LaY3Al4O12 (space group Im-3m) was studied in GGA-PBE (remark: doubtful: the cell and its end members may not have kept one structure), where its mixing enthalpy with respect to Pm-3m LaAlO$_{3}$ and Pm-3m YAlO$_{3}$ equals 3.137 meV/atom.